| formula | symmetry | system | functional | result |
|---|---|---|---|---|
| β-gallium oxide | C2/m | chlorine–lithium defect pair (Cl_{O}–Li_{Ga}), charge 0, spin 1/2, on the Ga site with 4 O at a mean 1.84 Å and the O site with 3 Ga at a mean 1.91 Å, about C1 symmetry, nucleus: Cl with 1 Li at 2.27 Å and 2 Ga at 2.33 to 2.35 Å, part of the defect, 3.01 Å from the atom with the most spin | PBEsol on HSE06 geometries | CQ(³⁵Cl) 16.2 MHz; net spin within the atom's Voronoi cell 0.022 electrons |
| monoclinic ZrO2 | P21/c | Cl on O's site next to Sc on Zr's site, charge -1, spin 1/2, on the O site with 3 Zr at a mean 2.09 Å, about C1 symmetry, nucleus: Cl with 1 Sc at 2.40 Å, 2 Zr at 2.44 to 2.56 Å and 3 O at 2.69 to 2.74 Å, part of the defect, 2.44 Å from the atom with the most spin | DD-PBE0 on HSE06 geometries | CQ(³⁵Cl) 9.58 MHz; net spin within the atom's Voronoi cell 0.013 electrons |
| 4H-SiC | P63mc | Cl on C's site next to Ga on Si's site, 4H polytype, charge -1, spin 1/2, on the hexagonal site of C and the hexagonal site of Si, about C1 symmetry, nucleus: Cl with 2 Si at 2.15 to 2.45 Å and 1 Ga at 2.32 Å, part of the defect, 2.45 Å from the atom with the most spin | HSE | CQ(³⁵Cl) -17.8 MHz; ηQ 0.63; net spin within the atom's Voronoi cell 0.019 electrons; s contribution to the site's PAW-sphere spin magnetisation 0.002 electrons; PAW-sphere p spin population of the atom 0.010 electrons; d-projected spin magnetization within the atom's PAW sphere 0.003 electrons |